## Co(CO)3(NO) on the hydroxylated (-111) facet of monoclinic-phase HfO2 bearing both terminal (2.3 nm⁻²) and bridging (2.3 nm⁻²) OH, adsorbed as the whole molecule, 0.76 per square nanometre
rev-vdW-DF2//r²SCAN+rVV10 results
remark: not checked against measurements; a bond of the surface opens
E_slab+ads − E_slab − E_ads,free: -0.60 eV

## RuF5* on Al-terminated RuAl(100)
r²SCAN+rVV10//rev-vdW-DF2 results
remark: the same calculation in rev-vdW-DF2 missed its lab check
chemisorption or physisorption energy (negative if bound): -9.21 eV
formation energy with Ru(s), HF(g) and H2(g) as reference states: -5.16 eV

## SiH3(NiPr2) adsorbed on bare bixbyite Y2O3(111), coverage 0.52 per nm², intact
RPBE-D3//r²SCAN+rVV10 results
remark: not checked against measurements
E_slab+ads − E_slab − E_ads,free: -1.38 eV

## AlMe3 adsorbed on a free monolayer of MoS2, with one top S in 16 missing, adsorbed as the whole molecule, 0.72 per square nanometre
rev-vdW-DF2//r²SCAN+rVV10 results
remark: not checked against measurements; counts from the monomer, though the vapour can be largely dimers
E_slab+ads − E_slab − E_ads,free: -0.60 eV

## Si(nPr)Cl3 adsorbed on bare α-MoO3(010), adsorbed as the whole molecule, 0.77 per square nanometre
ωB97M-V//r²SCAN+rVV10 results
remark: not checked against measurements
E_slab+ads − E_slab − E_ads,free: -0.45 eV

## RuCp2 adsorbed on Ge(100)-(2×1), with one Cl on each dimer atom, coverage 0.78 per nm², intact
HSE06-D3//r²SCAN+rVV10 results
remark: not checked against measurements; the gap nearly closes, so it's sensitive to the cell and method
E_slab+ads − E_slab − E_ads,free: -0.56 eV

## H* on clean Cu(111), adsorbate density 1.14 nm^-2
r²SCAN+rVV10 results
remark: this method missed its lab check
E_slab+ads − E_slab − E_ads,free: -2.69 eV
adsorption energy E_ads, with ½ E(H2) as the adsorbate reference: -0.36 eV

## AlCl3 on 4H-SiC(000-1) terminated by one H atom per surface C atom, adsorbed as the whole molecule, 1.02 per square nanometre
RPBE-D3//r²SCAN+rVV10 results
remark: not checked against measurements; counts from the monomer, though the vapour can be largely dimers
E_slab+ads − E_slab − E_ads,free: -0.53 eV